1. Cu (Fm-3m), Zr_Cu + N_i defect complex, 108-site supercell, pair separation 1.99 Å, 4 common host neighbors, N coordinated by 5 Cu: PBEsol on rescaled r2SCAN geometries (remark: not checked against measurements) Eb (positive if bound) 1.080 eV
2. one Fe atom on a free-standing 1H-NbS2 monolayer with a top-bottom S vacancy pair at the closest possible separation: RPBE on rev-vdW-DF2 geometries (remark: the same calculation in r2SCAN+rVV10 missed its lab check) E_ads at the most favorable site, referenced to the isolated atom, positive for binding 3.68 eV, ETS (through-sheet penetration, free atom = 0) -1.95 eV, lowest-energy-site energy with respect to an adatom on the pristine monolayer 0.24 eV, transition-state energy for passing through the sheet, relative to an adatom on the pristine sheet 1.98 eV
3. one titanium atom on an unsupported 1H-WSe2 monolayer with two neighbouring selenium vacancies on the upper side: HSE06+rVV10 on r2SCAN+rVV10 geometries (remark: the same calculation in r2SCAN+rVV10 missed its lab check) E_ads at the most favorable site, referenced to the isolated atom, positive for binding 5.00 eV, lowest-energy-site energy with respect to an adatom on the pristine monolayer -3.64 eV
4. one Pd atom on a free-standing octahedral (1T) TiS2 monolayer missing one S atom from its upper face: RPBE on r2SCAN+rVV10 geometries (remark: the same calculation in r2SCAN+rVV10 missed its lab check) E_ads at the most favorable site, referenced to the isolated atom, positive for binding 2.24 eV, ETS (through-sheet penetration, free atom = 0) -1.03 eV, lowest-energy-site energy with respect to an adatom on the pristine monolayer 0.27 eV, transition-state energy for passing through the sheet, relative to an adatom on the pristine sheet 1.49 eV